First-principles data

Compound	Space group	Case	Functional	Remark	γ_surf [J m⁻²]
Bi2Ca3NaH	Immm, No. 71	(100)-oriented surface, 11.5 Å thick layer	PET-OMAD-S (machine-learned potential)	-	0.77
Ni4Pd	I4/mmm, No. 139	(100)-oriented surface, 8.9 Å thick layer	HISS	doubtful: it includes the strain energy of another functional's geometry	0.14
Ni3Si	I4/mmm	(100) surface, 3.5 Å film	r²SCAN+rVV10	-	2.56
La2Ni2Ga	Cmmm	(100) surface, 5.9 Å film	optB88-vdW	doubtful: it includes the strain energy of another functional's geometry	1.43
Sc2YS3	P-3m1, No. 164	(10-10)-oriented surface, 6.4 Å thick layer	PBEsol	-	1.38
NiCs2Br5	I4mm, No. 107	(100)-oriented surface, 7.5 Å thick layer	HISS	doubtful: it includes the strain energy of another functional's geometry	0.10
Pb4O2SBr2	C2/m, No. 12	(010)-oriented surface, 4.1 Å thick layer	r²SCAN+rVV10	-	0.41
GaAlP2	P2/m	(001) surface, 19.4 Å film	HSE06	-	0.37